{"formula": "BPSG with an atomic ratio B:P:Si = 3:2:14 (modeled as Si28B6P4O75)", "case": "reaction P-O + CH3OH → P-OCH3 + H-O of one molecule with one P-O bond, reactant state with the molecule adjacent to one representative 1.59 Å bond, target P linked to 4 O, leaving-group O linked to 1 P and 1 Si at 129° to that bond", "xc": "r²SCAN+rVV10", "remark": "the glass is a bond-switching model", "attacked-P Bader charge [e]": 3.76, "Bader charge of the leaving oxygen [e]": -1.60, "Bader charge of the molecule-derived O [e]": -1.17, "Bader charge of the transferred hydrogen [e]": 0.61}